{"formula": "La2GeS5", "sg": "P21/c", "xc": "DFT-r2SCAN", "elastic constant (C44) [GPa]": 26.7, "elastic constant (C55) [GPa]": 26.5, "elastic constant (C66) [GPa]": 35.6, "elastic constant (C15) [GPa]": -6.5, "elastic constant (C25) [GPa]": 7.0, "elastic constant (C35) [GPa]": -1.6}
{"formula": "monoclinic Ir2Ca2Ge2B", "sg": "C2/m", "xc": "DFT-r2SCAN", "elastic constant (C46) [GPa]": -6.1}
{"formula": "orthorhombic Sn8Ni3La4", "sg": "Pmm2", "xc": "DFT-r2SCAN", "elastic constant (C11) [GPa]": 116, "elastic constant (C12) [GPa]": 39.2, "elastic constant (C13) [GPa]": 55.4, "elastic constant (C22) [GPa]": 140, "elastic constant (C23) [GPa]": 54.9, "elastic constant (C33) [GPa]": 101}
{"formula": "triclinic In2MnSeS3", "sg": "P1", "xc": "r2SCAN+rVV10", "elastic constant (C24) [GPa]": -2.5, "elastic constant (C25) [GPa]": -0.4, "elastic constant (C26) [GPa]": 1.8, "elastic constant (C34) [GPa]": -2.5, "elastic constant (C35) [GPa]": -2.6, "elastic constant (C36) [GPa]": 0.9}
{"formula": "C2H8NNaO6P2", "sg": "P-1", "xc": "r2SCAN+rVV10", "elastic constant (C11) [GPa]": 80.1, "elastic constant (C12) [GPa]": 19.7, "elastic constant (C13) [GPa]": 25.4, "elastic constant (C22) [GPa]": 48.7, "elastic constant (C23) [GPa]": 14.4, "elastic constant (C33) [GPa]": 51.4}
{"formula": "tetragonal IrLaGe3", "sg": "I4mm", "xc": "DFT-r2SCAN", "elastic constant (C11) [GPa]": 202, "elastic constant (C12) [GPa]": 59.0, "elastic constant (C13) [GPa]": 75.1, "elastic constant (C33) [GPa]": 183, "elastic constant (C44) [GPa]": 48.9, "elastic constant (C66) [GPa]": 54.6}
{"formula": "Nb2Pd3Se8", "sg": "Pbam", "xc": "DFT-r2SCAN", "elastic constant (C44) [GPa]": 9.5, "elastic constant (C55) [GPa]": 13.0, "elastic constant (C66) [GPa]": 26.5}
{"formula": "orthorhombic MgSc3C4", "sg": "Immm", "xc": "DFT-r2SCAN", "elastic constant (C11) [GPa]": 242, "elastic constant (C12) [GPa]": 66.7, "elastic constant (C13) [GPa]": 75.1, "elastic constant (C22) [GPa]": 379, "elastic constant (C23) [GPa]": 49.6, "elastic constant (C33) [GPa]": 327}
{"formula": "monoclinic CuH10C10P2O2I", "sg": "C2", "xc": "r2SCAN+rVV10", "elastic constant (C46) [GPa]": -1.9}
{"formula": "Na3Sr2SbO6", "sg": "C2/m", "xc": "DFT-r2SCAN", "elastic constant (C11) [GPa]": 168, "elastic constant (C12) [GPa]": 57.2, "elastic constant (C13) [GPa]": 30.1, "elastic constant (C22) [GPa]": 146, "elastic constant (C23) [GPa]": 19.4, "elastic constant (C33) [GPa]": 108}
{"formula": "Na4WO5", "sg": "P-1", "xc": "DFT-r2SCAN", "elastic constant (C24) [GPa]": 12.0, "elastic constant (C25) [GPa]": -0.7, "elastic constant (C26) [GPa]": 5.2, "elastic constant (C34) [GPa]": -5.8, "elastic constant (C35) [GPa]": 8.9, "elastic constant (C36) [GPa]": 6.5}
{"formula": "FeN2Se2", "sg": "C2/m", "xc": "r2SCAN+rVV10", "elastic constant (C46) [GPa]": 2.2}
{"formula": "CaNiZn4", "sg": "Pmma", "xc": "DFT-r2SCAN", "elastic constant (C44) [GPa]": 37.3, "elastic constant (C55) [GPa]": 23.5, "elastic constant (C66) [GPa]": 51.7}
{"formula": "Ba2Bi2O2S3", "sg": "C2/m", "xc": "r2SCAN+rVV10", "elastic constant (C11) [GPa]": 76.8, "elastic constant (C12) [GPa]": 41.1, "elastic constant (C13) [GPa]": 29.1, "elastic constant (C22) [GPa]": 105, "elastic constant (C23) [GPa]": 22.8, "elastic constant (C33) [GPa]": 82.4}
{"formula": "triclinic Rb7SmFe6O34P8", "sg": "P-1", "xc": "r2SCAN+U", "elastic constant (C11) [GPa]": 89.3, "elastic constant (C12) [GPa]": 44.5, "elastic constant (C13) [GPa]": 28.9, "elastic constant (C22) [GPa]": 72.5, "elastic constant (C23) [GPa]": 34.8, "elastic constant (C33) [GPa]": 93.0}
{"formula": "SrZr2N3", "sg": "Immm", "xc": "DFT-r2SCAN", "elastic constant (C11) [GPa]": 207, "elastic constant (C12) [GPa]": 83.3, "elastic constant (C13) [GPa]": 86.9, "elastic constant (C22) [GPa]": 341, "elastic constant (C23) [GPa]": 119, "elastic constant (C33) [GPa]": 288}
{"formula": "monoclinic La6Si2Te3Se", "sg": "C2/m", "xc": "r2SCAN+rVV10", "elastic constant (C44) [GPa]": 63.6, "elastic constant (C55) [GPa]": 28.7, "elastic constant (C66) [GPa]": 23.9, "elastic constant (C15) [GPa]": 18.0, "elastic constant (C25) [GPa]": -10.5, "elastic constant (C35) [GPa]": -8.8}
{"formula": "ghiaraite (CaCl2·4H2O)", "xc": "r2SCAN+rVV10", "elastic constant (C11) [GPa]": 54.6, "elastic constant (C12) [GPa]": 21.0, "elastic constant (C13) [GPa]": 14.9, "elastic constant (C22) [GPa]": 55.0, "elastic constant (C23) [GPa]": 24.8, "elastic constant (C33) [GPa]": 58.0}
{"formula": "monoclinic IrLa2Si2", "sg": "C2/m", "xc": "DFT-r2SCAN", "elastic constant (C11) [GPa]": 119, "elastic constant (C12) [GPa]": 65.6, "elastic constant (C13) [GPa]": 60.4, "elastic constant (C22) [GPa]": 133, "elastic constant (C23) [GPa]": 72.1, "elastic constant (C33) [GPa]": 132}
{"formula": "monoclinic Nb5Sr4O15", "sg": "C2/m", "xc": "DFT-r2SCAN", "elastic constant (C11) [GPa]": 369, "elastic constant (C12) [GPa]": 106, "elastic constant (C13) [GPa]": 116, "elastic constant (C22) [GPa]": 322, "elastic constant (C23) [GPa]": 157, "elastic constant (C33) [GPa]": 315}
{"formula": "LaScFe2Ge2C", "sg": "Cm", "xc": "DFT-r2SCAN", "elastic constant (C11) [GPa]": 170, "elastic constant (C12) [GPa]": 49.7, "elastic constant (C13) [GPa]": 61.1, "elastic constant (C22) [GPa]": 187, "elastic constant (C23) [GPa]": 82.5, "elastic constant (C33) [GPa]": 127}
{"formula": "monoclinic IrBa3O6", "sg": "C2/m", "xc": "DFT-r2SCAN", "remark": "elastically unstable", "elastic constant (C46) [GPa]": -17.1}
{"formula": "rhombohedral SnGa2SrO6", "sg": "R-3", "xc": "DFT-r2SCAN", "elastic constant (C15) [GPa]": -12.5}
{"formula": "triclinic Fe21O23", "sg": "P1", "xc": "r2SCAN+U", "elastic constant (C24) [GPa]": 2.7, "elastic constant (C25) [GPa]": 9.1, "elastic constant (C26) [GPa]": -0.2, "elastic constant (C34) [GPa]": -7.6, "elastic constant (C35) [GPa]": 3.0, "elastic constant (C36) [GPa]": 1.4}